| crystal | space group | case | theory | remark | result |
|---|---|---|---|---|---|
| cubic magnesium vanadium oxide (MgV3O4) | Pm-3m, No. 221 | - | r²SCAN+U | - | maximum on-site magnetic moment 2.20 μ_B; saturation magnetisation μ_0M_s 0.00 T; energy of the lowest non-ferromagnetic order relative to the ferromagnetic state -266 meV per magnetic atom |
| GeMoO4 | P-1 | (100) surface | r2SCAN | - | surface energy γ 1.05 J/m2 |
| Ti2FeIr | P4/mmm | - | the RPA on formation and cohesion (on r²SCAN's orbitals) | from hcp Ti | E_f (RPA) -0.61 eV per atom |
| monoclinic strontium lanthanum tungsten nitride (Sr3LaWN5) | P21/c, No. 14 | - | r2SCAN | - | calculated density 5.97 g/cm³; energy relative to competing phases 45 meV per atom |
| orthorhombic chromium molybdenum oxide (CrMoO4) | Cmmm, No. 65 | - | r²SCAN+U | - | calculated density 5.54 g/cm³; energy relative to competing phases -13 meV per atom |
| hexagonal La-Fe-Tl compound La3FeTl | P63/mmc, No. 194 | - | r2SCAN | - | maximum on-site magnetic moment 1.60 μ_B; saturation magnetisation μ_0M_s 0.03 T; unsigned degree of spin polarisation at E_F 15 %; energy of the lowest non-ferromagnetic order relative to the ferromagnetic state 23 meV per magnetic atom |
| monoclinic ordered Sb2Po2Se0.5S0.5 | P2/m, No. 10 | - | r²SCAN+D4 | - | calculated density 7.49 g/cm³; energy relative to competing phases 3 meV per atom; electronic DOS g(E_F) 0.00 per eV per atom |
| Mn3Co4Ge | P4/mmm | - | r2SCAN | - | formation energy from the elements -0.20 eV per atom |
| rhombohedral cesium iron oxide (Cs6Fe9O16) | R32, No. 155 | - | r²SCAN+U | - | atomic volume 18.0 Å³ per atom |
| monoclinic Au2(O2)F6 | C2, No. 5 | - | r²SCAN+rVV10 | - | formation energy from the elements -0.92 eV per atom |
| B2O3 | P63 | - | r²SCAN+rVV10 | - | magnetic moment 0.00 Bohr magnetons per atom |
| monoclinic GeIrF8 | P2/c, No. 13 | - | r²SCAN+rVV10 | - | theoretical minimum vertical gap between the valence and conduction bands 0.76 eV |